At the r2SCAN level, GaTaAs in P4/nmm shows an intrinsic resistivity at 300 K of 23.4 uOhm cm.